Calculations on the B–vacancy complex in Hf (hafnium metal) (P63/mmc) (B coordinated by 6 Hf) with DFT (r2SCAN) yield a B vibrational energy ħω (lowest of three modes, frozen host lattice) of 69 meV, a second-lowest of the three local vibrational mode energies of B (host atoms fixed) of 73 meV and a highest vibrational mode energy ħω of B (host atoms fixed) of 75 meV.
Calculations on a B interstitial in Al3Ni2 (P-3m1) (alternative low-energy site, B kicks out a host Ni atom and occupies its site, coordinated by 8 Al and 3 Ni, 0.23 Å from the nearest ideal Ni position, with host Ni displaced off-lattice) with DFT (r2SCAN) yield a B vibrational energy ħω (lowest of three modes, frozen host lattice) of 34 meV, a second-lowest of the three local vibrational mode energies of B (host atoms fixed) of 39 meV and a highest vibrational mode energy ħω of B (host atoms fixed) of 41 meV.
Calculations on the V_O–B complex in RuO2 (ruthenia) (P42/mnm) (B coordinated by 4 O) with DFT (r2SCAN) (remark: run without spin, though r2SCAN would give the crystal moments) yield a B vibrational energy ħω (lowest of three modes, frozen host lattice) of 91 meV, a second-lowest of the three local vibrational mode energies of B (host atoms fixed) of 103 meV and a highest vibrational mode energy ħω of B (host atoms fixed) of 104 meV.